{"compound": "ZnCdSe (25% Zn)/CdMgSe (25% Cd) on a (001) Zn0.25Cd0.75Se substrate", "method": "HSE06 + spin-orbit coupling", "CBO (second layer relative to the first layer) [eV]": 0.762, "VBO (first layer relative to the second layer) [eV]": 0.552, "calculated energy gap of the first layer [eV]": 1.54, "calculated energy gap of the second layer [eV]": 2.85}
{"compound": "Si0.375Ge0.625/Si on Si0.75Ge0.25(001)", "method": "HSE06 + spin-orbit coupling", "CBO (second layer relative to the first layer) [eV]": -0.384, "VBO (first layer relative to the second layer) [eV]": 0.531, "calculated energy gap of the first layer [eV]": 0.814, "calculated energy gap of the second layer [eV]": 0.961}
{"compound": "In0.0625Ga0.9375As0.5625Sb0.4375/In0.1875Al0.8125As0.6875Sb0.3125 on a (001) InP substrate", "method": "HSE06 + spin-orbit coupling", "CBO (second layer relative to the first layer) [eV]": 0.531, "VBO (first layer relative to the second layer) [eV]": 0.443, "calculated energy gap of the first layer [eV]": 0.648, "calculated energy gap of the second layer [eV]": 1.62}
{"compound": "In0.375Ga0.625P0.125Sb0.875/InAlP (75% In) on a (001) GaAs0.3125Sb0.6875 substrate", "method": "HSE06 + spin-orbit coupling", "CBO (second layer relative to the first layer) [eV]": -0.00225, "VBO (first layer relative to the second layer) [eV]": 1.15, "calculated energy gap of the first layer [eV]": 0.437, "calculated energy gap of the second layer [eV]": 1.59}
{"compound": "AlGaAs (25% Al)/In0.1875Ga0.8125As0.75Sb0.25 on a (001) GaAs substrate", "method": "HSE06 + spin-orbit coupling", "CBO (second layer relative to the first layer) [eV]": -0.291, "VBO (first layer relative to the second layer) [eV]": -0.607, "calculated energy gap of the first layer [eV]": 1.62, "calculated energy gap of the second layer [eV]": 0.726}
{"compound": "β-(Al0.125Ga0.875)2O3/β-(Al0.625Ga0.375)2O3 on a (010) β-Ga2O3 substrate", "method": "a dielectric-dependent hybrid + spin-orbit coupling", "CBO (second layer relative to the first layer) [eV]": 1.02, "calculated energy gap of the first layer [eV]": 5.24, "calculated energy gap of the second layer [eV]": 6.37}
{"compound": "In0.375Ga0.625As0.75P0.25/InAlP (50% In) on a (001) GaAs substrate", "method": "HSE06 + spin-orbit coupling", "CBO (second layer relative to the first layer) [eV]": 0.339, "VBO (first layer relative to the second layer) [eV]": 0.763, "calculated energy gap of the first layer [eV]": 1.10, "calculated energy gap of the second layer [eV]": 2.20}
{"compound": "InGaAs (75% In)/In0.5Al0.5As0.0625P0.9375 on a (001) InP substrate", "method": "HSE06 + spin-orbit coupling", "CBO (second layer relative to the first layer) [eV]": 0.770, "VBO (first layer relative to the second layer) [eV]": 0.578, "calculated energy gap of the first layer [eV]": 0.448, "calculated energy gap of the second layer [eV]": 1.80}
{"compound": "CdTe/MgSeTe (68.75% Te) on a (110) CdTe substrate", "method": "HSE06 + spin-orbit coupling", "CBO (second layer relative to the first layer) [eV]": 0.507, "calculated energy gap of the first layer [eV]": 1.27, "calculated energy gap of the second layer [eV]": 2.30}
{"compound": "ZnCdSe (6.25% Zn)/Zn0.5Mg0.5Se0.375Te0.625 on a (001) MgSe0.6875Te0.3125 substrate", "method": "HSE06 + spin-orbit coupling", "CBO (second layer relative to the first layer) [eV]": 1.11, "VBO (first layer relative to the second layer) [eV]": -0.244, "calculated energy gap of the first layer [eV]": 1.41, "calculated energy gap of the second layer [eV]": 2.28}
{"compound": "GaSb/AlAs0.3125Sb0.6875 on GaSb(001)", "method": "HSE06 + spin-orbit coupling", "CBO (second layer relative to the first layer) [eV]": 0.248, "VBO (first layer relative to the second layer) [eV]": 0.531, "calculated energy gap of the first layer [eV]": 0.589, "calculated energy gap of the second layer [eV]": 1.37}
{"compound": "Ge/GaPSb (50% Sb) on a (110) GaAs substrate", "method": "HSE06 + spin-orbit coupling", "remark": "this method failed a lab check: barrier for electrons", "CBO (second layer relative to the first layer) [eV]": 0.155}